Calculated properties

Q: What does LAK on r²SCAN geometries give for an O atom (bonded to 2 In and 1 Ga; 2.67 Å from the defect) at an O vacancy holding one H (charge -1; as H on metal; the missing O was bonded to 3 In and 1 Ga; nearest metals Ga at 1.3 Å, In at 1.7 Å, In at 2.6 Å, In at 2.6 Å and In at 3.7 Å) in amorphous In-Ga-O with In:Ga = 3:1 (remark: such values missed their lab check; a learned potential made the glass; metals trap two of the electrons, and in HSE06 such forms are almost never as stable as charge +1)?
A: The quadrupole coupling C_Q of ¹⁷O is 5.12 MHz.

Q: What does r²SCAN with semicore states give for an O atom (bonded to 1 In, 1 Ga and 1 Zn at 1.82 to 2.06 Å) in a-InGaZnO<sub>4</sub> cooled at a rate of 270 × 10¹² K/s (defect-free, quenched sample 3) (remark: such values missed their lab check; a learned potential made the glass)?
A: The quadrupole coupling C_Q of ¹⁷O is -4.87 MHz.

Q: What does r²SCAN give for an O atom (neighbours Ga at 1.87 Å (which has 3 O), Ga at 1.87 Å (4 O), Ga at 1.94 Å (5 O); 2.42 Å from the defect) at an O vacancy (charge 0; the missing O was bonded to 3 Ga; nearest metals Ga at 1.3 Å, Ga at 1.7 Å, Ga at 3.0 Å, Ga at 3.2 Å and Ga at 3.3 Å) in amorphous Ga<sub>2</sub>O<sub>3</sub> (a-Ga<sub>2</sub>O<sub>3</sub>) (remark: such values missed their lab check; a learned potential made the glass; includes a lasting rearrangement of the glass)?
A: The quadrupole coupling C_Q of ¹⁷O is 5.84 MHz and the field-gradient asymmetry η is 0.29.

Task: estimate the r²SCAN result for an O atom (bonded to 1 In and 2 Ga; 3.89 Å from the defect) at interstitial H (charge +1; as a hydroxyl; nearest metals Zn at 2.5 Å, Zn at 2.5 Å, In at 2.5 Å, Ga at 2.8 Å and Ga at 2.8 Å) in amorphous oxide with a metal composition of In:Ga:Zn = 4:2:3 (remark: such values missed their lab check; a learned potential made the glass).
Answer: quadrupole coupling C_Q of ¹⁷O 4.53 MHz and field-gradient asymmetry η 0.32

Task: estimate the HSE06 on r²SCAN geometries result for an O atom (bonded to 2 In and 1 Ga; to 1 In and 2 Ga without the defect; 3.01 Å from the defect) at an O vacancy holding one H (charge -1; as H on metal; the missing O was bonded to 3 Ga and 1 Zn; nearest metals Ga at 2.0 Å, Ga at 2.2 Å, Ga at 2.4 Å, Zn at 2.4 Å and Ga at 3.0 Å) in amorphous In-Ga-Zn oxide (In:Ga:Zn = 1:3:2) (remark: such values missed their lab check; a learned potential made the glass; it may ionize in a larger cell; metals trap two of the electrons, and in HSE06 such forms are almost never as stable as charge +1; includes a lasting rearrangement of the glass).
Answer: quadrupole coupling C_Q of ¹⁷O -3.40 MHz

Q: What does HSE06 on r²SCAN geometries give for an O atom (bonded to 2 In and 2 Ga at 1.95 to 2.28 Å) in amorphous In-Ga oxide (In:Ga = 1:5) (defect-free, quenched sample 1) (remark: such values missed their lab check; a learned potential made the glass; the sign means little, as η is near 1)?
A: The quadrupole coupling C_Q of ¹⁷O is -2.08 MHz.

Task: estimate the LAK on r²SCAN geometries result for an O atom (bonded to 1 In and 3 Zn at 1.95 to 2.19 Å) in amorphous In-Zn-O with In:Zn = 1:5 (defect-free, quenched sample 2) (remark: such values missed their lab check; a learned potential made the glass).
Answer: quadrupole coupling C_Q of ¹⁷O -2.40 MHz

Task: estimate the HSE06 on r²SCAN geometries result for an O atom (bonded to 3 In and 1 Ga; to 2 In and 1 Ga without the defect; 3.80 Å from the defect) at interstitial H (charge -1; as H on metal; nearest metals In at 1.8 Å, In at 2.1 Å, Ga at 3.3 Å, Zn at 3.4 Å and In at 3.6 Å) in amorphous oxide with a metal composition of In:Ga:Zn = 2:2:1 (remark: such values missed their lab check; a learned potential made the glass; usually not the lowest form at this charge).
Answer: quadrupole coupling C_Q of ¹⁷O 3.58 MHz

Q: What does r²SCAN give for an O atom (bonded to 4 In; 2.73 Å from the defect) at interstitial H (charge +1; as a hydroxyl; nearest metals Zn at 2.3 Å, In at 2.6 Å, In at 2.6 Å, Zn at 2.6 Å and In at 2.9 Å) in amorphous In-Zn-O with In:Zn = 2:1 (remark: such values missed their lab check; a learned potential made the glass)?
A: The quadrupole coupling C_Q of ¹⁷O is 1.86 MHz and the field-gradient asymmetry η is 0.85.

Q: What does r²SCAN give for an O atom (bonded to 3 In; 3.10 Å from the defect) at an O vacancy (charge +2; the missing O was bonded to 2 In, 1 Ga and 1 Zn; nearest metals In at 2.1 Å, In at 2.3 Å, Ga at 2.4 Å, Zn at 2.9 Å and Ga at 3.3 Å) in amorphous oxide with a metal composition of In:Ga:Zn = 3:1:2 (remark: such values missed their lab check; a learned potential made the glass; includes a lasting rearrangement of the glass; the sign means little, as η is near 1)?
A: The quadrupole coupling C_Q of ¹⁷O is 4.10 MHz and the field-gradient asymmetry η is 0.94.

Task: estimate the LAK on r²SCAN geometries result for an O atom (bonded to 1 In, 1 Ga and 2 Zn; to 1 In, 1 Ga and 1 Zn without the defect; 2.70 Å from the defect) at an O vacancy holding two H (charge 0; as two H on metals; the missing O was bonded to 3 In and 1 Zn; nearest metals In at 2.0 Å, In at 2.2 Å, In at 2.3 Å, Zn at 3.1 Å and Ga at 3.6 Å) in amorphous oxide with a metal composition of In:Ga:Zn = 2:1:1 (remark: such values missed their lab check; a learned potential made the glass; the sign means little, as η is near 1).
Answer: quadrupole coupling C_Q of ¹⁷O -2.45 MHz

Q: What does r²SCAN with semicore states give for an O atom (bonded to 4 Zn at 1.94 to 2.13 Å) in amorphous Ga-Zn-O with Ga:Zn = 1:2 (defect-free, quenched sample 1) (remark: such values missed their lab check; a learned potential made the glass)?
A: The quadrupole coupling C_Q of ¹⁷O is 3.80 MHz.